Computed values

crystal	space group	system	theory	theoretical band gap [eV]
CdHfN2	R-3m	-	WC	1.59
IrLiIn2	Fm-3m	on the lattice of IrRhIn2	PBEsol	0.00
CsBrCl2	R-3m	-	HISS	4.31
Hg7Se6Te	R3m	at 0.5 GPa	HSE12	0.00
ZrRuPdSi2	I-4m2	-	r2SCAN	0.00
NiAuSn	I4/mmm	+1.5% uniaxial strain along [100], other dimensions held	HISS+SOC	0.00
CsSrInBr6	P312	constrained to the CsSrInCl6 lattice	PBEsol	2.91
Mo2Ru4AgAl	R-3m	-	TM	0.00